Simulation summary

Compound & Case & Theory & Result \\
\hline
transition state of the gas-phase ligand exchange Ti(N(CH3)2)4 + Al(CH3)2Cl → Ti(N(CH3)2)3Cl + Al(N(CH3)2)(CH3)2 & reaction path with 2S+1 = 1 & ωB97X-D3(BJ) & Ti-N distance (breaking bond) 3.38 Å; Ti-N Mayer bond order (breaking bond) 0.06; Al-Cl distance (breaking bond) 2.39 Å; Al-Cl Mayer bond order (breaking bond) 0.44; Ti-Cl distance (forming bond) 2.39 Å; Ti-Cl Mayer bond order (forming bond) 0.67 \\
gas-phase proton-transfer reaction Ti(NH$_2$)$_2$Br$_2$ + NH$_3$ → Ti(NH$_2$)$_3$Br + HBr & - & ωB97X-D3(BJ) & Ti-N distance (new bond in the first product) 1.87 Å; Ti-N Mayer bond order (new bond in the first product) 1.19; Hirshfeld charge on the Ti in the first product 0.52 e; H-Br distance (new bond in the second product) 1.42 Å; H-Br Mayer bond order (new bond in the second product) 0.99 \\
third transition state in the aqueous cleavage of the Ti-N bond of Ti(NH2)3-NHTi(NH2)3 (a cluster model of a nitrogen-rich nitride of Ti) by HO2⁻ (keeping its O-O bond) & 3 further explicit waters, etchant at 1 mol/L, a path on which the metal first binds the new group; at this point: H transfer & B3LYP-D4/C-PCM & Ti-N distance (bond to the leaving group) 2.136 Å; magnitude of the imaginary frequency 865 cm-1 \\
the gas-phase ligand exchange Ti(N(CH3)2)4 + BCl3 → Ti(N(CH3)2)3Cl + BCl2N(CH3)2 & - & ωB97X-D3(BJ) & Ti-N distance (reacting bond in the first reactant) 1.90 Å; Ti-N Mayer bond order (reacting bond in the first reactant) 0.96; Hirshfeld charge on the Ti in the first reactant 0.51 e; B-Cl distance (reacting bond in the second reactant) 1.74 Å; B-Cl Mayer bond order (reacting bond in the second reactant) 1.33; Hirshfeld charge on the B in the second reactant 0.16 e \\
gas-phase proton-transfer reaction Ti(CH$_3$)Cl$_3$ + N$_2$H$_4$ → Ti(NH$_2$NH)Cl$_3$ + CH$_4$ & - & ωB97X-D3(BJ) & Ti-N distance (new bond in the first product) 1.83 Å; Ti-N Mayer bond order (new bond in the first product) 1.48; Hirshfeld charge on the Ti in the first product 0.42 e; H-C distance (new bond in the second product) 1.10 Å; H-C Mayer bond order (new bond in the second product) 1.00 \\
reactant complex of the gas-phase reaction Ti(N(CH3)2)4 + cyclo[NHSiH2NHSiH2] → Ti(NHSiH2NHSiH2N(CH3)2)(N(CH3)2)3 & singlet; second reactant: a molecular model of a silazane ring of two Si; surface modeled: silicon nitride & ωB97X-D3(BJ) & Ti-N distance (bond that the reaction breaks) 2.24 Å; Ti-N Mayer bond order (bond that the reaction breaks) 0.35; Si-N distance (bond that the reaction breaks) 1.77 Å; Si-N Mayer bond order (bond that the reaction breaks) 0.96; Ti-N distance (bond that the reaction forms) 2.64 Å; Ti-N Mayer bond order (bond that the reaction forms) 0.24 \\